Simulation summary

When a surface Ru atom (bonded to 3 H and 9 Ru; level with the surface's top heavy atom; one of 16 alike) of Ru(0001) surface with a monolayer of hydrogen adsorbed at fcc hollow sites is calculated with r2SCAN on r2SCAN+rVV10 geometries, the atoms-in-molecules (AIM) charge on Ru in the ground state is 0.18 e and the Ru Bader charge (core-hole state, incl. hole charge) is -0.14 e. When a surface Ru atom (bonded to 6 Al and 4 Ru, and to Si and I of the adsorbate; 0.3 Å above the adsorbate-free surface's top heavy atom) beside reacted SiI4 (split into ISi (on Ru) and 3 × I (on Ru)) on clean RuAl(110) surface (adsorption density 1.00 nm⁻²) is calculated with r2SCAN on r2SCAN+rVV10 geometries (remark: other products may be lower), the atoms-in-molecules (AIM) charge on Ru in the ground state is -1.67 e and the Ru Bader charge (core-hole state, incl. hole charge) is -1.53 e.